Calculated properties

| Compound | Space group | Case | Theory | Remark | Result |
|---|---|---|---|---|---|
| In2PAs | I-42d | (110) surface, 8.6 Å film | GGA-PBE | - | nearest-neighbor distance averaged over all atoms 2.584 Å; slab thickness d between the centres of the outermost atoms 7.026 Å; shortest interatomic distance d<sub>min</sub> 2.546 Å |
| PtCu4 | R-3m | (10-11) surface, 4.5 Å film | LDA | - | nearest-neighbor distance averaged over all atoms 2.403 Å; slab thickness d between the centres of the outermost atoms 3.563 Å; shortest interatomic distance d<sub>min</sub> 2.354 Å |
| CuZnO2 | - | (110) film, about 8 Å thick ({110} on the underlying tetragonal axes), with Pb for the outermost Cu | GGA-PBEsol | - | nearest-neighbor distance averaged over all atoms 1.903 Å; thickness d from the bottommost to the topmost atom 6.544 Å; d<sub>NN</sub> between a substituted site and the rest of the film 2.192 Å |
| ZnSe | - | (11-20) film, about 8 Å thick, with S for the outermost Se | GGA-PBE | - | nearest-neighbor distance averaged over all atoms 2.333 Å; thickness d from the bottommost to the topmost atom 5.990 Å; d<sub>NN</sub> between a substituted site and the rest of the film 2.278 Å |
| WGeSi | - | (110) film, about 12 Å thick, with C for the outermost Ge | GGA-PBE | - | nearest-neighbor distance averaged over all atoms 2.296 Å; thickness d from the bottommost to the topmost atom 9.757 Å; d<sub>NN</sub> between a substituted site and the rest of the film 1.883 Å |
| tellurium-I | - | (0001) surface plane, 21.8 Å thick layer | GGA-PBEsol | - | nearest-neighbor distance averaged over all atoms 2.876 Å; slab thickness d between the centres of the outermost atoms 18.99 Å; shortest interatomic distance d<sub>min</sub> 2.789 Å |
| Nb1 S1 Se1 | R3m | nanosheet, layer number N = 1 | PBE+D3(BJ) | - | nearest-neighbor distance averaged over all atoms 2.512 Å; thickness d from the bottommost to the topmost atom 3.244 Å; a-axis lattice constant 3.374 Å |
| scheelite-type LuVO4 | I41/a | (001) surface, 11.0 Å film | GGA-PBEsol | - | nearest-neighbor distance averaged over all atoms 1.806 Å; slab thickness d between the centres of the outermost atoms 10.00 Å; shortest interatomic distance d<sub>min</sub> 1.695 Å |
| C1 Mo2 N1 Ti2 | Imm2 | (1 0 0) surface plane, 4.2 Å thick layer | GGA-PBE | - | nearest-neighbor distance averaged over all atoms 2.042 Å; slab thickness d between the centres of the outermost atoms 2.883 Å; shortest interatomic distance d<sub>min</sub> 1.986 Å |
| TaS2 | R-3m | sheet, 1 layer | PBE+D3(BJ) | - | nearest-neighbor distance averaged over all atoms 2.471 Å; thickness d from the bottommost to the topmost atom 3.086 Å; a-axis lattice constant 3.342 Å |
| rock-salt HfN | Fm-3m | (001) surface, 11.3 Å film | GGA-PBE | - | nearest-neighbor distance averaged over all atoms 2.231 Å; slab thickness d between the centres of the outermost atoms 9.255 Å; shortest interatomic distance d<sub>min</sub> 2.165 Å |
| B2 Co1 Fe1 | Pmn2<sub>1</sub> | (1 0 0) surface plane, 9.0 Å thick layer | GGA-PBE | - | nearest-neighbor distance averaged over all atoms 1.934 Å; slab thickness d between the centres of the outermost atoms 7.409 Å; shortest interatomic distance d<sub>min</sub> 1.786 Å |
| Co1 Cu1 Ge1 Si1 | Pmc2<sub>1</sub> | (0 1 0) surface plane, 5.7 Å thick layer | GGA-PBEsol | - | nearest-neighbor distance averaged over all atoms 2.311 Å; slab thickness d between the centres of the outermost atoms 4.430 Å; shortest interatomic distance d<sub>min</sub> 2.282 Å |
| Cd2 Pb2 S5 Sn1 | R3m | (11-20) surface plane, 6.0 Å thick layer | GGA-PBEsol | - | nearest-neighbor distance averaged over all atoms 2.559 Å; slab thickness d between the centres of the outermost atoms 4.128 Å; shortest interatomic distance d<sub>min</sub> 2.396 Å |
| Co1 Fe2 Ni1 | P4/mmm | (1 1 0) surface plane, 3.4 Å thick layer | LDA | - | nearest-neighbor distance averaged over all atoms 2.368 Å; slab thickness d between the centres of the outermost atoms 1.792 Å; shortest interatomic distance d<sub>min</sub> 2.331 Å |
| Ir1 Ru1 | P-6m2 | (11-20) surface plane, 8.1 Å thick layer | GGA-PBEsol | - | nearest-neighbor distance averaged over all atoms 2.567 Å; slab thickness d between the centres of the outermost atoms 6.517 Å; shortest interatomic distance d<sub>min</sub> 2.566 Å |
| Pt1 Ru2 | C2/m | (1 1 0) surface plane, 5.2 Å thick layer | GGA-PBEsol | - | nearest-neighbor distance averaged over all atoms 2.511 Å; slab thickness d between the centres of the outermost atoms 3.946 Å; shortest interatomic distance d<sub>min</sub> 2.436 Å |
| Ge2SeTe | P21/m | sheet, 1 layer | rev-vdW-DF2 | - | nearest-neighbor distance averaged over all atoms 2.653 Å; thickness d from the bottommost to the topmost atom 8.774 Å; a-axis lattice constant 4.086 Å; lattice constant b 4.288 Å |
| Ta2NbP3 | P-62m | (10-10) surface, 14.8 Å film | r²SCAN | - | nearest-neighbor distance averaged over all atoms 2.504 Å; slab thickness d between the centres of the outermost atoms 13.51 Å; shortest interatomic distance d<sub>min</sub> 2.447 Å |
| Ni5CuAl6 | Cmmm | (010) surface, 6.1 Å film | GGA-PBEsol | - | nearest-neighbor distance averaged over all atoms 2.443 Å; slab thickness d between the centres of the outermost atoms 4.290 Å; shortest interatomic distance d<sub>min</sub> 2.383 Å |
| CuO (cupric oxide) | P4<sub>2</sub>/mmc | (1 0 1) surface plane, 10.1 Å thick layer | GGA-PBEsol | - | nearest-neighbor distance averaged over all atoms 1.873 Å; slab thickness d between the centres of the outermost atoms 8.601 Å; shortest interatomic distance d<sub>min</sub> 1.822 Å |
| Se1 Te1 W1 | P-3m1 | nanosheet, 4L | PBE+D3(BJ) | - | nearest-neighbor distance averaged over all atoms 2.602 Å; thickness d from the bottommost to the topmost atom 23.30 Å; mean interlayer distance 6.570 Å |
| beta-diniobium nitride | - | (10-10) surface plane, 18.2 Å thick layer | GGA-PBEsol | - | nearest-neighbor distance averaged over all atoms 2.119 Å; slab thickness d between the centres of the outermost atoms 16.70 Å; shortest interatomic distance d<sub>min</sub> 1.999 Å |
| wurtzite boron phosphide | - | (10-10) surface plane, 8.3 Å thick layer | GGA-PBEsol | - | nearest-neighbor distance averaged over all atoms 1.898 Å; slab thickness d between the centres of the outermost atoms 6.444 Å; shortest interatomic distance d<sub>min</sub> 1.827 Å |
| Ag1 Cd1 Li2 | - | (110)-oriented film, ~9 Å thick, outermost Ag replaced by Au | GGA-PBEsol | - | nearest-neighbor distance averaged over all atoms 2.717 Å; thickness d from the bottommost to the topmost atom 7.396 Å; d<sub>NN</sub> between a substituted site and the rest of the film 2.652 Å |
| Ba2 Sb1 | I4/mmm | (1 0 0) surface plane, 7.9 Å thick layer | GGA-PBE | - | nearest-neighbor distance averaged over all atoms 3.560 Å; slab thickness d between the centres of the outermost atoms 6.750 Å; shortest interatomic distance d<sub>min</sub> 3.375 Å |
| ordered InP<sub>0.5</sub>Sb<sub>0.5</sub> | R3m | (11-20) surface plane, 4.4 Å thick layer | GGA-PBEsol | - | nearest-neighbor distance averaged over all atoms 2.570 Å; slab thickness d between the centres of the outermost atoms 3.163 Å; shortest interatomic distance d<sub>min</sub> 2.491 Å |
| Hf1 O4 Sn1 | I4<sub>1</sub>/amd | (1 1 0) surface plane, 9.6 Å thick layer | GGA-PBE | - | nearest-neighbor distance averaged over all atoms 2.000 Å; slab thickness d between the centres of the outermost atoms 9.319 Å; shortest interatomic distance d<sub>min</sub> 1.947 Å |
| ordered W<sub>0.5</sub>Mo<sub>0.5</sub> | Cmmm | (1 0 0) surface plane, 9.5 Å thick layer | GGA-PBE | - | nearest-neighbor distance averaged over all atoms 2.661 Å; slab thickness d between the centres of the outermost atoms 7.645 Å; shortest interatomic distance d<sub>min</sub> 2.625 Å |
| ordered Hf<sub>0.5</sub>Zr<sub>0.5</sub>O<sub>2</sub> | Pmmn | (0 1 0) surface plane, 5.4 Å thick layer | r²SCAN | - | nearest-neighbor distance averaged over all atoms 2.063 Å; slab thickness d between the centres of the outermost atoms 3.802 Å; shortest interatomic distance d<sub>min</sub> 2.022 Å |
| HfO2 | - | (100) film, about 7 Å thick | GGA-PBEsol | doubtful | nearest-neighbor distance averaged over all atoms 2.013 Å |
| β-gallium oxide | C2/m | (1 1 0) surface plane, 12.0 Å thick layer | GGA-PBE | - | nearest-neighbor distance averaged over all atoms 1.858 Å; slab thickness d between the centres of the outermost atoms 11.39 Å; shortest interatomic distance d<sub>min</sub> 1.815 Å |